Computed values

We ran r²SCAN on tetragonal Cr$_4$AlPdS$_8$ (I-4m2, tetragonal) and found that its volume is 17.8 Å³ per atom.
When BaCu4SnP2 (P4/mmm) is calculated with r²SCAN, the Fermi-level DOS projected onto Ba 5d orbitals (per eV per Ba atom) is 0.28, the Fermi-level DOS projected onto Cu 3d orbitals (per eV per Cu atom) is 0.15, the Fermi-level DOS projected onto Sn 5s orbitals (per eV per Sn atom) is 0.029, the Fermi-level DOS projected onto Sn 5p orbitals (per eV per Sn atom) is 0.82 and the Fermi-level DOS projected onto P 3p orbitals (per eV per P atom) is 0.41.
When Yb3H8 (P-31m) is calculated with r²SCAN, the calculated E$_g$ is 0.00 eV.
We ran r2SCAN+rVV10 shifted to the HSE06 gap on monoclinic As$_5$Te$_7$I (Cm, monoclinic) and found that its n (E ∥ b, λ = 589 nm) is 5.30, its index of refraction at 589 nm almost perpendicular to the ab-plane is 5.27 and its RI at 589 nm (vibration direction 6° from a) is 5.20.
We ran r²SCAN on CuMgO6Pt2 (Cmmm) and found that its energy above hull (E$_{hull}$) is 0.0 meV atom⁻¹, its crystal binding energy relative to isolated atoms is 4.57 eV atom⁻¹, its mass per unit volume is 8.80 g/cm^3 and its ΔH$_f$ (incl. SOC) is -1.181 eV atom⁻¹.
When CsTl2AsO4 (Imm2) is calculated with r²SCAN, the electron occupation of the 5p subshell per cesium atom is 5.9, the DOS-weighted average of E − E$_{VBM}$ over occupied Cs 5p states is -7.35 eV, the electron occupation of the 6s subshell per thallium atom is 1.8, the DOS-weighted average of E − E$_{VBM}$ over occupied Tl 6s states is -3.06 eV, the electron occupation of the 6p subshell per thallium atom is 0.7 and the DOS-weighted average of E − E$_{VBM}$ over occupied Tl 6p states is -2.65 eV.
We ran r²SCAN on orthorhombic GaY$_3$Si (Cmmm, orthorhombic) and found that its volume is 24.6 Å³ per atom.
We ran r²SCAN on AuGaSn3 (C2/c) and found that its principal component of the electric field gradient at the gallium site is 4.72 ×10²¹ V/m², its Ga quadrupolar asymmetry parameter η$_Q$ is 0.23, its magnitude of C$_Q$(Ga) is 19.5 MHz and its highest zero-field quadrupole resonance frequency of the Ga nuclei is 9.84 MHz.
We ran r²SCAN on orthorhombic GaNi$_5$La$_{12}$ (Immm, orthorhombic) and found that its volume is 28.4 Å³ per atom.
We ran r²SCAN on tetragonal Sn$_3$GaAu$_4$Sr$_2$ (P-4m2, tetragonal) and found that its electron occupation of the 5s subshell per tin atom is 1.6, its tin 5s band centre (filled states only, Fermi level at zero) is -7.55 eV, its electron occupation of the 5p subshell per tin atom is 3.2 and its tin 5p band centre (filled states only, Fermi level at zero) is -3.00 eV.
When Sr2YRh4Sb3 (P-4m2) is calculated with r²SCAN, the elastic constant C$_{11}$ is 138 GPa, the elastic constant C$_{12}$ is 62.8 GPa, the elastic constant C$_{13}$ is 85.4 GPa, the elastic constant C$_{33}$ is 146 GPa, the elastic constant C$_{44}$ is 29.7 GPa and the elastic constant C$_{66}$ is 39.3 GPa.
When tetragonal Ni$_3$Sc$_2$Ca (P4/mmm, tetragonal) is calculated with r²SCAN, the volume is 16.9 Å³ per atom.
When tetragonal Au$_8$Cu$_4$La (I4/mmm, tetragonal) is calculated with r²SCAN, the magnitude of C$_Q$(Cu) is 15.7 MHz and the highest zero-field quadrupole resonance frequency of the Cu nuclei is 8.26 MHz.
When orthorhombic Ta$_3$C (Pmmn, orthorhombic) is calculated with r²SCAN, the electron occupation of the 5d subshell per tantalum atom is 3.9, the tantalum 5d band centre (filled states only, Fermi level at zero) is -2.55 eV, the electron occupation of the 2p subshell per carbon atom is 3.3 and the carbon 2p band centre (filled states only, Fermi level at zero) is -4.64 eV.
We ran HSE on monoclinic Pt$_2$Ni$_2$Zr$_2$HfAs$_4$ (Pm, monoclinic) and found that its calculated band gap with SOC is 0.00 eV.
We ran r2SCAN+rVV10 on monoclinic AuHgTl$_2$Cl$_6$ (C2/m, monoclinic) and found that its electron occupation of the 6s subshell per thallium atom is 2.0, its DOS-weighted average of E − E$_{VBM}$ over occupied Tl 6s states is -3.96 eV, its electron occupation of the 6p subshell per thallium atom is 0.7, its electron occupation of the 5d subshell per mercury atom is 9.9, its DOS-weighted average of E − E$_{VBM}$ over occupied Hg 5d states is -6.91 eV and its electron occupation of the 5d subshell per gold atom is 9.3.